We ran HSE06 on AuAgPb4 [P4/mmm] (remark: without LO-TO splitting) and found that its highest-frequency Γ mode without LO–TO splitting is 101 cm-1.